germanium phosphide, two-dimensional (2D) nanosheet, two layers, parallel, P over P / r2SCAN+D3(BJ) / interlayer binding energy Eb of the two sheets: 0.173 J m⁻²